Computed values

With r²SCAN, we obtain for the tetragonal NdPd2Si2(1 0 3) surface (space group I4/mmm) (Pd termination above Si) a vacuum work function of 3.9 eV. With r²SCAN, we obtain for the (100) surface of PrOs4B4 (space group P42/n) (ending in B over B and Os) a vacuum work function of 5.1 eV. With r²SCAN, we obtain for the hexagonal MnCo3(0001) surface (space group P-6m2) (Co termination above Co and Mn) a vacuum work function of 4.8 eV. With r²SCAN, we obtain for the cubic NaAg2(1 1 0) surface (space group Fd-3m) (a half layer of Ag termination above NaAg) a vacuum work function of 3.5 eV. With r²SCAN, we obtain for the tetragonal TbIr4B4(1 1 0) surface (space group P42/n) (a half layer of Tb termination above B) a vacuum work function of 3.4 eV. With r²SCAN, we obtain for the monoclinic Ni3Te2Se4(2 0 1) surface (space group C2/m) (Se termination above Se) a vacuum work function of 5.2 eV. Calculations on the monoclinic Tm2Mo2C3(1 0 0) surface (space group C2/m) (a half layer of C termination above Tm) with r²SCAN yield a vacuum work function of 4.5 eV. With r²SCAN, we obtain for the (100) surface of Y5Mg24 (space group I-43m) (ending in half a plane of Mg over 4 Mg) a vacuum work function of 3.5 eV.